DFT results

calcium indium oxide Ca<sub>3</sub>InO (space group Pm-3m), P = 6 GPa
functional: DFT-r2SCAN
calculated band gap: 0.00 eV

LiSc2NbO6 (space group R3), +4.5% biaxial strain in the (0001) plane
functional: DFT-PBEsol
calculated band gap: 3.53 eV

GaAl<sub>5</sub>N<sub>3</sub>P<sub>3</sub> (space group P3m1)
functional: DFT-HSE06
calculated band gap: 0.19 eV

gallium selenide GaSe (space group C2/m)
functional: B1WC
calculated band gap: 1.52 eV
observed: GaSe (β): band gap = 2.1 eV (single crystal)

AlBP<sub>2</sub> (space group R3m), P = 8 GPa
functional: DFT-PBEsol
calculated band gap: 0.00 eV

vanadium palladium selenide VPd<sub>3</sub>Se<sub>4</sub> (space group P-43m), at the lattice parameters of VNi<sub>3</sub>Se<sub>4</sub>
functional: DFT-HSE06
calculated band gap: 0.00 eV

Li-Ru-Ga compound Li<sub>2</sub>RuGa<sub>3</sub> (space group R-3m)
functional: SOGGA
calculated band gap: 0.00 eV

LiNbO3-type MgTiO<sub>3</sub> (space group R3c)
functional: DFT-PBEsol
calculated band gap: 3.47 eV
observed: MgTiO3 (R-3): band gap = 3.7 eV (298 K)

molybdenum hafnium carbide MoHf<sub>2</sub>C<sub>3</sub> (space group P3m1)
functional: DFT-r2SCAN
calculated band gap: 0.00 eV

ordered Ga<sub>0.5</sub>Al<sub>0.5</sub>BSb<sub>2</sub> (space group Pmm2), +3% equibiaxial strain in (001), other strain components zero
functional: DFT-HSE06
calculated band gap: 0.45 eV

gallium oxide Ga<sub>2</sub>O<sub>3</sub> (space group Ia-3)
functional: DFT (LDA)
calculated band gap: 2.57 eV
observed: Ga2O3 (β, monoclinic): band gap = 4.8 eV (approximate)

magnesium lanthanum germanide MgLaGe<sub>2</sub> (space group P4/mmm), at the lattice parameters of MgLaSn<sub>2</sub>
functional: optPBE-vdW
calculated band gap: 0.00 eV

Cs2Rb6Te3Se (space group Fmm2)
functional: N12
calculated band gap: 1.78 eV

strontium bismuth niobium oxide Sr<sub>2</sub>BiNbO<sub>6</sub> (space group C2/m)
functional: DFT-HSE06
calculated band gap: 2.98 eV

Zr-Ag-Al-In compound Zr<sub>6</sub>Ag<sub>3</sub>Al<sub>2</sub>In (space group Cmmm)
functional: HSE03
calculated band gap: 0.00 eV

Ga5P4Sb (space group Imm2), -0.5% biaxial strain in the (100) plane
functional: DFT-HSE06
calculated band gap: 1.36 eV

indium oxide In<sub>2</sub>O<sub>3</sub> (space group P6<sub>3</sub>/mmc), P = 6 GPa
functional: DFT-r2SCAN
calculated band gap: 1.40 eV
observed: In2O3 (Ia-3) at ambient pressure: band gap = 2.8 eV (indirect)

Ta-Nb-W compound TaNb<sub>2</sub>W<sub>3</sub> (space group P2/m)
functional: HSEsol
calculated band gap: 0.00 eV

Nb-Ni-Cu-In compound NbNiCuIn (space group F-43m)
functional: DFT-HSE06
calculated band gap: 0.00 eV

InGaBP<sub>3</sub> (space group P6<sub>3</sub>mc), biaxially strained by -3% in the (0001) plane
functional: PBEsol+D3(BJ)
calculated band gap: 0.00 eV

calcium tin selenide CaSn<sub>2</sub>Se<sub>3</sub> (space group Immm)
functional: AM05
calculated band gap: 0.48 eV

alpha-GeTe, P = 0.5 GPa
functional: mBEEF
calculated band gap: 0.38 eV
observed: GeTe (R3m) at ambient pressure: optical gap = 0.5 eV

Cd<sub>2</sub>ZnS<sub>2</sub>Te (space group Imm2)
functional: evGW@r²SCAN
calculated band gap: 1.74 eV

YAsSe<sub>4</sub> (space group P-1), P = 0.5 GPa
functional: GLLB-SC
calculated band gap: 1.26 eV